formula, symmetry, case, functional, remark, result, experiment
perovskite RbFeF3, -, -, DFT-PBEsol, not the ground state; doubtful, largest single-site spin moment (m_max) 3.328 μ_B, ordered moment = 4.6 μB (for Fe)
CoCu, R-3m, -, EAM (force field), -, mean atomic volume 11.4 A^3/atom, -
ordered Hf0.5Zr0.5MoN2, P-6m2, "ε_biax = +2% in the (0001) plane, all other strains zero", PET-OMat-S (machine-learned potential), -, energy difference ΔE with respect to the unstrained lattice 17.56 meV/atom; average in-plane stress (σ_xx + σ_yy)/2 (tensile > 0) 12.21 GPa, -
RuWC2, P3m1, -, DFT-PBEsol, doubtful, DOS at the Fermi level 0.347 states/eV per atom, -
CoNiSi2As2, R3m, +1.2% shear deformation between [1-100] and [11-20], WC, -, mean density of states in a window of roughly ±0.2 eV centred on E_F 0.449 states/eV per atom, -
GeBi2Te4, -, "freestanding sheet, +1.6% in-plane uniaxial strain perpendicular to the shortest lattice vector, other dimensions fixed", DFT-PBE, -, ionization energy 5.24 eV, -
VMn3O8, R-3m, under uniaxial strain of +2.25% in the [11-20] direction, PBE+D3(BJ), -, magnetization M 0.83 μ_B/atom, -
Zr2CN, P4/mmm, -, DFT-PBE, -, mean density of states in a window of roughly ±0.4 eV centred on E_F 0.256 states/eV per atom, -